Relaxed structures from a DFT study of an adatom of Au on free-standing monolayer WSe2 (2H) under 2% biaxial compression

They can include metastable forms and reference structures, such as a clean host or a free molecule. Learned potentials proposed many of the starting structures, and made any amorphous part.

A slab (AuSe72W36, charge +1), relaxed in HSE06:
109
Lattice="19.3288 0 0 -9.6644 16.7392 0 0 0 19" pbc="T T F"
Se 0.004 1.868 6.675
Se 3.222 1.86 6.676
Se 6.443 1.861 6.668
Se 9.665 1.861 6.669
Se 12.886 1.86 6.677
Se 16.104 1.868 6.675
Se -1.61 4.649 6.677
Se 4.833 4.65 6.668
Se 11.275 4.65 6.669
Se 1.613 4.653 6.672
Se 8.054 4.65 6.668
Se 14.495 4.653 6.672
Se -3.221 7.44 6.67
Se 0 7.44 6.67
Se 3.222 7.44 6.669
Se 6.444 7.44 6.669
Se 9.664 7.439 6.669
Se 12.886 7.44 6.669
Se -4.832 10.23 6.67
Se -1.61 10.23 6.669
Se 1.611 10.23 6.67
Se 4.831 10.227 6.672
Se 8.054 10.23 6.677
Se 11.277 10.227 6.672
Se -6.443 13.02 6.677
Se -3.221 13.02 6.67
Se 0.001 13.02 6.67
Se 3.223 13.02 6.678
Se 6.438 13.013 6.675
Se 9.67 13.013 6.675
Se -8.045 15.809 6.675
Se -4.829 15.81 6.672
Se -1.61 15.81 6.669
Se 1.608 15.81 6.672
Se 4.824 15.809 6.675
Se 8.054 15.81 6.712
W 0.038 0.022 8.369
W 6.446 0.002 8.356
W 9.662 0.002 8.356
W 16.071 0.022 8.369
W -1.61 2.789 8.367
W 1.613 2.798 8.363
W 4.835 2.792 8.357
W 8.054 2.791 8.355
W 11.273 2.792 8.357
W 14.495 2.798 8.364
W -3.224 5.582 8.359
W 0.003 5.582 8.359
W 3.224 5.581 8.356
W 6.444 5.58 8.355
W 9.664 5.58 8.355
W 12.883 5.581 8.356
W -4.832 8.37 8.356
W -1.61 8.37 8.356
W 1.611 8.37 8.356
W 4.833 8.367 8.357
W 8.054 8.367 8.358
W 11.275 8.367 8.356
W -6.442 11.157 8.359
W -3.221 11.16 8.356
W 0 11.16 8.356
W 3.221 11.157 8.359
W 6.437 11.154 8.364
W 9.671 11.154 8.364
W -8.054 13.95 8.367
W -1.61 13.95 8.356
W 4.833 13.95 8.367
W 8.054 13.907 8.369
W -4.829 13.951 8.359
W 1.608 13.951 8.359
W -6.435 16.737 8.363
W 3.214 16.737 8.364
Se 8.054 15.81 9.95
Se 3.229 1.865 10.046
Se 6.446 1.862 10.043
Se 9.662 1.862 10.043
Se 12.879 1.865 10.046
Se -1.61 4.659 10.046
Se 1.616 4.661 10.047
Se 4.835 4.652 10.043
Se 8.054 4.65 10.041
Se 11.273 4.652 10.043
Se 14.492 4.661 10.047
Se -3.221 7.443 10.043
Se 0 7.443 10.043
Se 3.222 7.44 10.043
Se 6.443 7.436 10.043
Se 9.665 7.436 10.043
Se 12.886 7.44 10.043
Se -4.829 10.228 10.043
Se -1.61 10.23 10.042
Se 1.608 10.228 10.043
Se 4.826 10.22 10.047
Se 8.054 10.221 10.046
Se 11.282 10.22 10.047
Se -6.435 13.015 10.046
Se -3.218 13.018 10.043
Se -0.003 13.018 10.043
Se 3.214 13.015 10.046
Se -4.82 15.809 10.047
Se -1.61 15.809 10.043
Se 1.599 15.809 10.047
Se 0.009 1.88 10.054
Se 16.098 1.88 10.054
Se 6.431 13.002 10.055
Se 9.677 13.002 10.054
Se -8.032 15.807 10.054
Se 4.811 15.808 10.055
Au 8.054 15.811 12.332

A slab (AuSe72W36, net moment 1 μB), relaxed in HSE06:
109
Lattice="19.3288 0 0 -9.6644 16.7392 0 0 0 19" pbc="T T F"
Se 0.001 1.858 6.624
Se 3.221 1.86 6.621
Se 6.443 1.86 6.619
Se 9.665 1.86 6.619
Se 12.886 1.86 6.62
Se 16.107 1.861 6.621
Se -1.61 4.648 6.623
Se 1.611 4.649 6.622
Se 4.832 4.65 6.619
Se 8.054 4.65 6.619
Se 11.276 4.65 6.619
Se 14.497 4.651 6.62
Se -3.22 7.44 6.621
Se 0.001 7.439 6.622
Se 3.222 7.44 6.621
Se 6.443 7.44 6.619
Se 9.665 7.44 6.619
Se 12.887 7.44 6.62
Se -4.831 10.23 6.622
Se -1.61 10.229 6.622
Se 1.612 10.23 6.622
Se 4.834 10.23 6.622
Se 8.054 10.23 6.62
Se 11.277 10.23 6.62
Se -6.445 13.021 6.625
Se -3.222 13.019 6.622
Se 0.001 13.019 6.621
Se 3.224 13.02 6.623
Se 6.446 13.02 6.624
Se 9.666 13.021 6.624
Se -8.054 15.808 6.624
Se -4.831 15.808 6.62
Se -1.61 15.808 6.62
Se 1.611 15.809 6.62
Se 4.832 15.81 6.621
Se 8.055 15.809 6.63
W 0.006 0 8.314
W 3.225 0 8.305
W 6.444 0 8.305
W 9.665 0 8.305
W 12.884 0 8.306
W 16.1 0.005 8.305
W -1.61 2.788 8.309
W 1.611 2.789 8.308
W 4.833 2.79 8.305
W 8.054 2.79 8.304
W 11.275 2.79 8.304
W 14.496 2.792 8.306
W -3.221 5.58 8.307
W 0.001 5.58 8.308
W 3.222 5.58 8.306
W 6.444 5.58 8.305
W 9.665 5.58 8.304
W 12.886 5.58 8.305
W -4.831 8.37 8.306
W -1.61 8.369 8.307
W 1.612 8.37 8.307
W 4.833 8.369 8.306
W 8.054 8.369 8.305
W 11.276 8.369 8.305
W -6.442 11.159 8.308
W -3.22 11.159 8.307
W 0.001 11.159 8.307
W 3.223 11.159 8.307
W 6.444 11.159 8.308
W 9.667 11.157 8.304
W -4.831 13.95 8.308
W -1.61 13.949 8.306
W 1.611 13.95 8.307
W 8.057 13.945 8.314
W -8.054 13.95 8.314
W 4.835 13.951 8.309
Se 0.002 1.863 9.998
Se 3.225 1.86 9.992
Se 6.444 1.86 9.99
Se 9.664 1.861 9.99
Se 12.884 1.861 9.99
Se 16.104 1.864 9.994
Se 4.834 4.65 9.991
Se 8.054 4.65 9.989
Se -1.61 4.65 9.993
Se 1.613 4.65 9.993
Se 11.275 4.65 9.99
Se 14.496 4.651 9.992
Se -3.221 7.44 9.992
Se 0.001 7.44 9.993
Se 3.223 7.439 9.992
Se 6.444 7.439 9.991
Se 9.665 7.439 9.99
Se 12.886 7.439 9.991
Se -4.831 10.229 9.992
Se -1.61 10.229 9.993
Se 1.612 10.229 9.993
Se 4.833 10.228 9.993
Se 8.056 10.227 9.992
Se 11.276 10.227 9.992
Se -6.44 13.018 9.996
Se -3.22 13.02 9.992
Se 0.001 13.02 9.992
Se 3.222 13.02 9.992
Se 6.442 13.017 9.998
Se 9.666 13.014 9.999
Se -8.048 15.811 10
Se -4.83 15.81 9.992
Se -1.61 15.81 9.991
Se 1.609 15.81 9.992
Se 4.827 15.811 9.994
Se 8.062 15.805 9.988
Au 8.991 15.278 12.381

A slab (AuSe72W36, charge -1), relaxed in r2SCAN+rVV10:
109
Lattice="19.3992 0 0 -9.6996 16.8002 0 0 0 19" pbc="T T F"
Se -0.015 1.858 6.692
Se 3.232 1.864 6.674
Se 6.467 1.863 6.675
Se 9.701 1.863 6.676
Se 12.935 1.863 6.676
Se 16.181 1.858 6.693
Se -1.616 4.648 6.698
Se 1.613 4.666 6.675
Se 4.849 4.666 6.674
Se 8.084 4.665 6.673
Se 11.318 4.665 6.675
Se 14.553 4.666 6.676
Se -3.229 7.46 6.685
Se -0.003 7.46 6.685
Se 3.231 7.468 6.676
Se 6.466 7.467 6.673
Se 9.701 7.467 6.674
Se 12.936 7.468 6.676
Se -4.848 10.267 6.681
Se -1.616 10.265 6.683
Se 1.616 10.267 6.681
Se 4.848 10.268 6.676
Se 8.083 10.268 6.675
Se 11.319 10.268 6.676
Se -6.47 13.073 6.684
Se -3.233 13.067 6.682
Se 0.002 13.067 6.683
Se 3.238 13.073 6.685
Se 6.465 13.07 6.675
Se 9.701 13.069 6.675
Se -8.099 15.876 6.697
Se -4.857 15.867 6.684
Se -1.616 15.865 6.681
Se 1.625 15.867 6.685
Se 4.866 15.876 6.699
Se 8.083 15.884 6.694
W 3.23 0.005 8.374
W 6.466 -0.001 8.367
W 9.701 -0.001 8.368
W 12.937 0.005 8.375
W 16.18 0.008 8.406
W 19.386 0.009 8.406
W 1.614 2.798 8.353
W 4.851 2.798 8.362
W 8.083 2.799 8.364
W 11.316 2.798 8.364
W 14.552 2.798 8.355
W 17.783 2.783 8.406
W 0.003 5.593 8.375
W 3.233 5.601 8.362
W 6.467 5.6 8.361
W 9.7 5.6 8.362
W 12.934 5.601 8.363
W 16.164 5.594 8.375
W -4.848 8.399 8.368
W -1.616 8.399 8.372
W 1.616 8.399 8.368
W 4.85 8.4 8.364
W 8.084 8.399 8.361
W 11.317 8.4 8.364
W -6.466 11.201 8.368
W -3.232 11.2 8.371
W 0 11.2 8.371
W 3.234 11.201 8.368
W 6.466 11.2 8.363
W 9.701 11.2 8.363
W -4.85 14 8.372
W -1.616 13.999 8.371
W 1.617 14 8.373
W 4.857 14.001 8.375
W 8.083 14.002 8.354
W 11.31 14.001 8.374
Se 4.85 4.666 10.048
Se 11.316 4.667 10.05
Se 8.084 10.266 10.049
Se 0.001 1.867 10.107
Se 3.229 1.875 10.055
Se 6.465 1.868 10.054
Se 9.701 1.868 10.054
Se 12.938 1.874 10.057
Se 16.166 1.867 10.107
Se -1.616 4.667 10.077
Se 1.622 4.658 10.056
Se 8.083 4.668 10.051
Se 14.545 4.658 10.057
Se -3.234 7.463 10.059
Se 0.002 7.463 10.059
Se 3.235 7.464 10.054
Se 6.468 7.466 10.051
Se 9.699 7.466 10.051
Se 12.932 7.465 10.055
Se -4.851 10.266 10.057
Se -1.616 10.266 10.061
Se 1.619 10.265 10.057
Se 4.853 10.266 10.054
Se 11.315 10.267 10.054
Se -6.47 13.067 10.058
Se -3.233 13.067 10.06
Se 0 13.066 10.061
Se 3.237 13.067 10.06
Se 6.476 13.066 10.057
Se 9.691 13.066 10.056
Se -8.081 15.866 10.077
Se -4.852 15.869 10.058
Se -1.617 15.868 10.057
Se 1.619 15.869 10.06
Se 4.849 15.866 10.078
Se 8.084 15.866 10.106
Au 17.79 0.938 12.327

A slab (AuSe72W36, charge -1), relaxed in r2SCAN+rVV10:
109
Lattice="19.3992 0 0 -9.6996 16.8002 0 0 0 19" pbc="T T F"
Se 3.233 1.866 6.645
Se 6.467 1.867 6.646
Se 9.701 1.866 6.646
Se 12.935 1.865 6.646
Se -1.617 4.663 6.648
Se 1.615 4.665 6.647
Se 4.849 4.668 6.646
Se 8.083 4.668 6.646
Se 11.318 4.667 6.646
Se 14.551 4.665 6.648
Se -3.233 7.466 6.648
Se 0 7.467 6.649
Se 3.233 7.469 6.648
Se 6.466 7.469 6.646
Se 9.7 7.469 6.646
Se 12.933 7.468 6.648
Se -4.852 10.268 6.649
Se -1.617 10.267 6.649
Se 1.619 10.268 6.649
Se 11.31 10.272 6.65
Se -3.234 13.067 6.648
Se 0.002 13.066 6.649
Se 6.478 13.074 6.648
Se 9.688 13.074 6.649
Se -4.85 15.866 6.646
Se -1.616 15.866 6.647
Se 1.618 15.865 6.647
Se 8.083 15.852 6.645
Se 0 1.858 6.65
Se 16.167 1.858 6.65
Se 4.855 10.272 6.651
Se 8.083 10.271 6.652
Se -6.473 13.07 6.651
Se 3.24 13.07 6.652
Se -8.086 15.864 6.652
Se 4.854 15.863 6.654
W 3.236 0.002 8.333
W 6.466 0 8.334
W 9.7 0 8.335
W 12.93 0.001 8.334
W -1.616 2.796 8.336
W 1.618 2.799 8.336
W 4.85 2.8 8.334
W 8.083 2.801 8.334
W 11.318 2.8 8.335
W 14.55 2.798 8.336
W -3.232 5.599 8.336
W -0.001 5.599 8.336
W 3.232 5.6 8.336
W 6.466 5.602 8.334
W 9.701 5.601 8.334
W 12.934 5.6 8.336
W -4.849 8.401 8.336
W -1.617 8.4 8.337
W 1.616 8.401 8.337
W 4.851 8.401 8.337
W 8.082 8.397 8.334
W 11.315 8.401 8.336
W -6.469 11.201 8.337
W -3.234 11.201 8.337
W 0 11.2 8.338
W 3.235 11.201 8.339
W 6.469 11.212 8.338
W 9.698 11.211 8.337
W -4.85 14.001 8.336
W -1.617 14 8.336
W 1.617 14.001 8.338
W 4.862 13.995 8.34
W 11.305 13.996 8.339
W 6.479 16.79 8.338
W 9.689 16.79 8.337
W 8.083 14.002 8.362
Se -0.001 1.86 10.025
Se 3.234 1.865 10.024
Se 6.467 1.867 10.023
Se 9.7 1.867 10.023
Se 12.933 1.864 10.025
Se 16.169 1.86 10.026
Se -1.617 4.663 10.025
Se 1.616 4.665 10.024
Se 4.85 4.667 10.023
Se 8.083 4.667 10.023
Se 11.316 4.667 10.024
Se 14.55 4.665 10.024
Se -3.234 7.466 10.025
Se 0 7.466 10.025
Se 3.234 7.468 10.025
Se 6.468 7.468 10.025
Se 9.698 7.468 10.024
Se 12.932 7.468 10.024
Se -4.852 10.268 10.025
Se -1.617 10.267 10.026
Se 1.618 10.268 10.027
Se 4.854 10.271 10.027
Se 8.083 10.267 10.029
Se 11.312 10.271 10.026
Se -6.471 13.068 10.026
Se -3.235 13.067 10.025
Se 0.001 13.067 10.026
Se 3.238 13.069 10.028
Se -8.082 15.867 10.029
Se -4.851 15.868 10.024
Se -1.617 15.868 10.024
Se 1.618 15.868 10.026
Se 4.851 15.867 10.029
Se 6.475 13.071 10.067
Se 9.692 13.072 10.066
Se 8.084 15.855 10.069
Au 8.079 14.058 12.355

A slab (AuSe72W36, charge -1, net moment 2 μB), relaxed in r2SCAN+rVV10:
109
Lattice="19.3992 0 0 -9.6996 16.8002 0 0 0 19" pbc="T T F"
Se 0.005 1.869 6.629
Se 3.243 1.87 6.62
Se 6.472 1.872 6.621
Se 9.704 1.87 6.624
Se 12.933 1.865 6.624
Se 16.169 1.866 6.619
Se -1.61 4.666 6.615
Se 1.618 4.673 6.614
Se 4.858 4.668 6.625
Se 8.088 4.665 6.613
Se 11.315 4.667 6.623
Se 14.557 4.669 6.633
Se -3.229 7.473 6.622
Se 0.004 7.47 6.626
Se 3.236 7.467 6.625
Se 6.473 7.468 6.624
Se 9.704 7.47 6.624
Se 12.938 7.47 6.624
Se -4.842 10.268 6.626
Se -1.612 10.265 6.615
Se 1.615 10.267 6.624
Se 4.856 10.269 6.633
Se 8.09 10.264 6.618
Se 11.317 10.269 6.621
Se -6.464 13.066 6.624
Se -3.227 13.068 6.625
Se 0.004 13.069 6.626
Se 3.238 13.07 6.626
Se 6.47 13.072 6.622
Se 9.704 13.071 6.624
Se -8.084 15.864 6.619
Se -4.845 15.87 6.635
Se -1.61 15.864 6.62
Se 1.617 15.868 6.622
Se 4.859 15.869 6.628
Se 8.083 15.861 6.604
W 3.224 0.007 8.314
W 6.484 0.006 8.314
W 12.931 0 8.315
W 1.641 2.818 8.309
W 4.857 2.8 8.314
W 8.085 2.808 8.314
W 11.32 2.802 8.314
W 14.551 2.791 8.312
W 17.773 2.808 8.31
W -3.212 5.606 8.314
W 0 5.593 8.315
W 3.23 5.6 8.314
W 6.484 5.598 8.313
W 9.694 5.595 8.313
W 12.929 5.605 8.313
W -4.846 8.401 8.314
W -1.616 8.407 8.315
W 1.622 8.402 8.315
W 4.853 8.394 8.314
W 8.087 8.402 8.313
W 11.324 8.405 8.313
W -3.217 11.198 8.315
W -0.006 11.195 8.315
W 3.229 11.205 8.315
W 6.485 11.204 8.314
W 9.699 11.197 8.314
W 12.931 11.199 8.314
W -8.078 14.002 8.314
W -4.848 13.993 8.314
W -1.613 14.002 8.315
W 1.624 14.005 8.315
W 4.854 14.001 8.315
W 8.083 14.011 8.313
W 0 16.797 8.315
W 6.49 16.798 8.316
W 9.686 16.776 8.309
Se 0.002 1.867 9.959
Se 3.243 1.871 10.006
Se 6.472 1.873 10.007
Se 9.704 1.87 10.004
Se 12.934 1.867 10.004
Se 16.17 1.869 10.008
Se -1.61 4.664 10.014
Se 1.618 4.672 10.013
Se 4.858 4.668 10.002
Se 8.088 4.665 10.014
Se 11.315 4.667 10.004
Se 14.556 4.668 9.994
Se -3.23 7.472 10.007
Se 0.004 7.469 10.004
Se 3.236 7.467 10.004
Se 6.473 7.468 10.003
Se 9.704 7.469 10.003
Se 12.937 7.469 10.003
Se -4.843 10.268 10.003
Se -1.613 10.264 10.015
Se 1.615 10.267 10.006
Se 4.857 10.269 9.996
Se 8.09 10.264 10.009
Se 11.316 10.268 10.007
Se -6.465 13.066 10.004
Se -3.228 13.068 10.005
Se 0.004 13.069 10.005
Se 3.238 13.07 10.005
Se 6.471 13.072 10.006
Se 9.703 13.071 10.003
Se -8.086 15.865 10.008
Se -4.846 15.87 9.994
Se -1.61 15.865 10.01
Se 1.617 15.868 10.008
Se 4.86 15.869 10.003
Se 8.086 15.862 10.024
Au -0.448 1.736 12.396

A slab (AuSe72W36, charge -1), relaxed in HSE06:
109
Lattice="19.3288 0 0 -9.6644 16.7392 0 0 0 19" pbc="T T F"
Se -0.016 1.85 6.644
Se 3.217 1.857 6.625
Se 6.442 1.856 6.622
Se 9.666 1.856 6.622
Se 12.89 1.857 6.624
Se 16.124 1.85 6.644
Se -1.61 4.629 6.647
Se 1.606 4.647 6.625
Se 4.83 4.648 6.62
Se 8.054 4.648 6.617
Se 11.278 4.648 6.62
Se 14.501 4.647 6.624
Se -3.218 7.432 6.632
Se -0.004 7.432 6.632
Se 3.218 7.44 6.622
Se 6.442 7.44 6.618
Se 9.666 7.441 6.618
Se 12.89 7.44 6.622
Se -4.831 10.23 6.628
Se -1.611 10.228 6.63
Se 1.609 10.23 6.628
Se 4.83 10.232 6.622
Se 8.054 10.233 6.621
Se 11.277 10.232 6.622
Se -6.448 13.026 6.633
Se -3.223 13.02 6.63
Se 0.001 13.02 6.63
Se 3.226 13.026 6.632
Se 6.443 13.025 6.625
Se 9.665 13.024 6.625
Se -8.071 15.819 6.648
Se -4.841 15.809 6.633
Se -1.611 15.807 6.628
Se 1.619 15.809 6.632
Se 4.85 15.819 6.648
Se 8.054 15.828 6.645
W 3.218 0.005 8.32
W 6.442 -0.001 8.311
W 9.666 -0.001 8.311
W 12.89 0.005 8.319
W 1.607 2.787 8.302
W 4.833 2.789 8.306
W 8.054 2.789 8.305
W 11.275 2.789 8.306
W 14.5 2.788 8.301
W 0.003 5.574 8.32
W 3.221 5.58 8.306
W 6.444 5.58 8.302
W 9.664 5.58 8.302
W 12.887 5.58 8.306
W 16.104 5.574 8.319
W -4.831 8.369 8.311
W -1.611 8.369 8.316
W 1.61 8.369 8.311
W 4.832 8.37 8.305
W 8.054 8.369 8.302
W 11.276 8.37 8.305
W -6.443 11.161 8.312
W -3.221 11.159 8.314
W 0 11.159 8.314
W 3.222 11.161 8.311
W 6.442 11.16 8.306
W 9.665 11.159 8.307
W -4.833 13.95 8.317
W -1.611 13.949 8.314
W 1.612 13.95 8.316
W 4.839 13.95 8.32
W 11.269 13.949 8.321
W 8.054 13.954 8.303
W 16.121 0.008 8.354
W 19.315 0.008 8.355
W 17.718 2.773 8.354
Se 3.219 1.868 9.998
Se 6.442 1.862 9.993
Se 9.665 1.862 9.992
Se 12.889 1.868 9.997
Se 1.617 4.643 9.998
Se 14.491 4.643 9.997
Se -1.611 4.653 10.019
Se 4.834 4.651 9.988
Se 8.054 4.651 9.988
Se 11.274 4.65 9.987
Se -3.223 7.437 9.999
Se 0.002 7.437 10
Se 3.223 7.438 9.993
Se 6.444 7.439 9.988
Se 9.663 7.438 9.988
Se 12.884 7.437 9.993
Se -4.834 10.228 9.997
Se -1.611 10.229 10.001
Se 1.613 10.228 9.997
Se 4.835 10.229 9.993
Se 8.054 10.227 9.988
Se 11.273 10.228 9.993
Se -6.446 13.019 10
Se -3.221 13.019 10.001
Se 0 13.019 10.001
Se 3.225 13.019 10
Se 6.452 13.018 9.999
Se 9.656 13.017 9.999
Se -8.05 15.807 10.019
Se -4.833 15.812 10
Se -1.611 15.811 9.997
Se 1.612 15.812 9.999
Se 4.829 15.807 10.018
Se -0.001 1.859 10.052
Se 16.108 1.859 10.051
Se 8.054 15.811 10.051
Au 17.721 0.939 12.383

A slab (AuSe72W36, charge -1), relaxed in HSE06:
109
Lattice="19.3288 0 0 -9.6644 16.7392 0 0 0 19" pbc="T T F"
Se -0.001 1.851 6.589
Se 3.22 1.859 6.583
Se 6.442 1.859 6.584
Se 9.665 1.86 6.583
Se 12.887 1.859 6.583
Se 16.109 1.851 6.588
Se -1.611 4.647 6.586
Se 1.61 4.648 6.585
Se 14.498 4.648 6.586
Se 4.831 4.65 6.584
Se 8.054 4.65 6.583
Se 11.276 4.65 6.584
Se -3.222 7.44 6.586
Se 0 7.44 6.586
Se 3.223 7.441 6.585
Se 6.443 7.441 6.583
Se 9.665 7.441 6.583
Se 12.885 7.442 6.586
Se -4.835 10.231 6.586
Se -1.611 10.23 6.586
Se 1.614 10.231 6.585
Se 4.84 10.235 6.588
Se 8.054 10.235 6.589
Se 11.268 10.236 6.589
Se -6.452 13.023 6.589
Se -3.224 13.019 6.586
Se 0.002 13.019 6.585
Se 3.231 13.023 6.588
Se 6.457 13.028 6.587
Se 9.652 13.028 6.587
Se -8.058 15.807 6.591
Se -4.834 15.808 6.584
Se -1.611 15.808 6.584
Se 1.612 15.809 6.583
Se 4.837 15.807 6.59
Se 8.054 15.794 6.585
W 3.224 0.001 8.268
W 6.442 -0.001 8.268
W 9.665 -0.001 8.268
W 12.884 0.002 8.267
W -1.61 2.787 8.271
W 1.611 2.788 8.27
W 4.831 2.79 8.268
W 8.054 2.79 8.268
W 11.276 2.79 8.268
W 14.496 2.788 8.27
W -3.221 5.579 8.27
W -0.001 5.579 8.27
W 3.221 5.58 8.269
W 6.443 5.581 8.268
W 9.665 5.581 8.268
W 12.887 5.58 8.269
W -4.832 8.371 8.271
W -1.61 8.37 8.27
W 1.611 8.371 8.27
W 4.834 8.371 8.269
W 8.054 8.367 8.267
W 11.274 8.371 8.27
W -6.445 11.161 8.272
W -3.222 11.159 8.271
W 0.001 11.159 8.27
W 3.224 11.161 8.27
W 6.447 11.172 8.272
W 9.661 11.172 8.273
W -1.61 13.949 8.27
W 4.845 13.947 8.273
W 11.263 13.946 8.274
W -4.834 13.95 8.271
W 1.613 13.95 8.27
W 8.054 13.951 8.298
W 6.453 16.73 8.273
W 9.655 16.73 8.273
Se -0.002 1.854 9.956
Se 3.222 1.858 9.955
Se 6.443 1.86 9.953
Se 9.665 1.86 9.952
Se 12.886 1.858 9.954
Se 16.109 1.854 9.956
Se -1.61 4.647 9.955
Se 1.61 4.648 9.954
Se 4.833 4.65 9.953
Se 11.275 4.65 9.953
Se 14.497 4.648 9.955
Se 8.054 4.65 9.952
Se -3.221 7.439 9.955
Se 0.001 7.44 9.955
Se 3.223 7.441 9.954
Se 6.445 7.441 9.954
Se 9.662 7.441 9.954
Se 12.884 7.441 9.955
Se -4.835 10.231 9.956
Se -1.61 10.23 9.955
Se 1.614 10.231 9.955
Se 4.837 10.234 9.955
Se 8.054 10.228 9.96
Se 11.27 10.234 9.956
Se -6.449 13.021 9.957
Se -3.223 13.02 9.955
Se 0.003 13.02 9.954
Se 3.228 13.021 9.956
Se 6.454 13.026 9.997
Se 9.654 13.026 9.998
Se -8.053 15.81 9.961
Se -4.834 15.811 9.955
Se -1.61 15.81 9.954
Se 1.613 15.81 9.954
Se 4.832 15.81 9.96
Se 8.054 15.797 9.999
Au 8.055 13.966 12.417

A slab (AuSe72W36, charge +1), relaxed in HSE06:
109
Lattice="19.3288 0 0 -9.6644 16.7392 0 0 0 19" pbc="T T F"
Se -0.006 1.864 6.824
Se 3.219 1.864 6.821
Se 6.437 1.863 6.815
Se 9.659 1.864 6.812
Se 12.88 1.863 6.815
Se 16.099 1.864 6.821
Se -1.617 4.651 6.82
Se 1.605 4.651 6.82
Se 4.827 4.654 6.815
Se 8.048 4.653 6.812
Se 11.269 4.653 6.812
Se 14.49 4.654 6.815
Se -3.228 7.443 6.816
Se -0.006 7.443 6.815
Se 3.216 7.443 6.816
Se 6.437 7.442 6.815
Se 9.659 7.443 6.815
Se 12.88 7.442 6.815
Se -4.84 10.234 6.82
Se -1.617 10.233 6.815
Se 1.605 10.233 6.815
Se 4.828 10.234 6.82
Se 8.048 10.23 6.821
Se 11.269 10.23 6.821
Se -6.448 13.022 6.824
Se -3.229 13.024 6.82
Se -0.006 13.023 6.816
Se 3.217 13.025 6.82
Se 6.436 13.022 6.824
Se 9.659 13.016 6.833
Se -8.054 15.816 6.832
Se -4.836 15.815 6.821
Se -1.616 15.813 6.815
Se 1.604 15.813 6.815
Se 4.824 15.815 6.821
Se 8.042 15.816 6.833
W -0.006 0.008 8.513
W 3.234 0.014 8.512
W 6.442 0.005 8.504
W 9.659 0.005 8.5
W 12.875 0.005 8.504
W 16.083 0.014 8.512
W 1.604 2.792 8.51
W 4.83 2.797 8.504
W 8.049 2.794 8.499
W 11.268 2.794 8.499
W 14.487 2.797 8.504
W 17.713 2.792 8.51
W -0.006 5.584 8.503
W 3.218 5.583 8.503
W 6.438 5.583 8.5
W 9.659 5.582 8.5
W 12.879 5.583 8.5
W 16.099 5.583 8.503
W -1.617 8.373 8.501
W 1.605 8.373 8.501
W 4.827 8.371 8.503
W 8.046 8.368 8.504
W 11.271 8.368 8.504
W 14.49 8.371 8.503
W 9.659 11.141 8.512
W -3.227 11.163 8.503
W -0.006 11.163 8.501
W 3.215 11.163 8.503
W 6.438 11.164 8.51
W 12.879 11.164 8.51
W -8.055 13.95 8.513
W -4.84 13.953 8.51
W -1.616 13.955 8.503
W 1.604 13.955 8.503
W 4.828 13.953 8.51
W 8.044 13.95 8.513
Se -0.006 1.874 10.198
Se 3.224 1.877 10.195
Se 6.443 1.867 10.189
Se 9.659 1.865 10.186
Se 12.875 1.867 10.189
Se 16.093 1.877 10.195
Se -1.618 4.659 10.191
Se 1.606 4.659 10.191
Se 4.829 4.657 10.189
Se 8.049 4.653 10.186
Se 11.268 4.653 10.186
Se 14.488 4.658 10.189
Se -3.226 7.444 10.188
Se -0.006 7.445 10.188
Se 3.215 7.444 10.188
Se 6.435 7.438 10.189
Se 9.659 7.437 10.189
Se 12.882 7.438 10.189
Se -4.834 10.229 10.191
Se -1.615 10.232 10.188
Se 1.603 10.232 10.188
Se 4.822 10.229 10.191
Se 8.041 10.219 10.195
Se 11.277 10.219 10.195
Se -6.44 13.018 10.199
Se -3.222 13.022 10.191
Se -0.006 13.022 10.188
Se 3.21 13.021 10.191
Se 6.428 13.017 10.199
Se 9.659 13.022 10.186
Se -8.058 15.813 10.186
Se -4.822 15.814 10.195
Se -1.611 15.813 10.189
Se 1.6 15.813 10.189
Se 4.81 15.814 10.195
Se 8.048 15.813 10.186
Au 9.653 14.879 12.188
